When CsCdBr3 in P63/mmc (-1% uniaxial strain along [11-20]) is calculated with PET-OMAD-S (machine-learned potential), the strain energy E$_{s}$ is 0.248 meV/atom and the σ (uniaxial, tension positive) is -0.242 GPa.